Simulation summary

| Formula | Space group | System | Functional | Magnetic moment per atom [μB per atom] |
|---|---|---|---|---|
| trigonal Fe2CrF9 | P-3m1 | - | r2SCAN | 0.00 |
| cubic BiNiSc | F-43m | in the unit cell of ScNiSb | r2SCAN | 0.00 |